Simulation summary

compound & space group & functional & result & lab value \\
\hline
P$_{3}$O$_{5}$F$_{3}$ & Cm, #8 & r²SCAN+D4 & density 2.25 g/cm3; E$_{hull}$ (compound itself excluded from the hull) 54 meV atom⁻¹ & - \\
CoSc$_{2}$RuO$_{6}$ & R3, #146 & r²SCAN+U & density 5.16 g/cm3; E$_{hull}$ (compound itself excluded from the hull) 92 meV atom⁻¹ & - \\
Rb$_{3}$LaI$_{3}$Br$_{3}$ & C2/c, #15 & r²SCAN+rVV10 & density 4.01 g/cm3; E$_{hull}$ (compound itself excluded from the hull) 41 meV atom⁻¹; cohesion energy 3.48 eV/atom & - \\
LuCoGeH & P4/nmm, #129 & r2SCAN meta-GGA & density 9.82 g/cm3; E$_{hull}$ (compound itself excluded from the hull) -31 meV atom⁻¹; cohesion energy 4.44 eV/atom; density of states at the Fermi level 0.32 per eV per atom & - \\
K4MnSbCl3 & P4/nmm & DFT (PBE) & density 2.54 g/cm3; E$_{hull}$ (compound itself excluded from the hull) 25 meV atom⁻¹; cohesion energy 3.00 eV/atom & - \\
Au$_{3}$Cd & I4/mmm, #139 & r2SCAN meta-GGA & density 16.19 g/cm3; cohesion energy 2.99 eV/atom; density of states at the Fermi level 0.24 per eV per atom & - \\
MoC & P6$_{3}$/mmc, #194 & r2SCAN meta-GGA & density 8.83 g/cm3; E$_{hull}$ (compound itself excluded from the hull) 113 meV atom⁻¹; cohesion energy 6.67 eV/atom; density of states at the Fermi level 0.31 per eV per atom & MoC (phase not stated): density 8.5 g/cm³ (pycnometry) \\
Pd$_{2}$InBi$_{2}$ & P4/mmm, #123 & r2SCAN meta-GGA & density 11.12 g/cm3; E$_{hull}$ (compound itself excluded from the hull) 31 meV atom⁻¹; cohesion energy 3.36 eV/atom; density of states at the Fermi level 0.34 per eV per atom & - \\
KB2H7 & I-4 & DFT (PBE) & density 0.99 g/cm3; E$_{hull}$ (compound itself excluded from the hull) 62 meV atom⁻¹; cohesion energy 3.15 eV/atom & - \\
NaBF$_{4}$ & I$\bar{4}$, #82 & DFT (PBE) & density 1.36 g/cm3; cohesion energy 4.92 eV/atom & NaBF4 (Cmcm): density 2.47 g/cm³ (293.15 K) \\
Co$_{2}$Be$_{7}$Si$_{2}$ & Pm, #6 & r2SCAN meta-GGA & density 4.11 g/cm3; E$_{hull}$ (compound itself excluded from the hull) 50 meV atom⁻¹; cohesion energy 4.27 eV/atom; density of states at the Fermi level 0.07 per eV per atom & - \\
Ni7Ga2O10 & P-3m1 & r²SCAN+U & density 6.27 g/cm3; E$_{hull}$ (compound itself excluded from the hull) 56 meV atom⁻¹ & - \\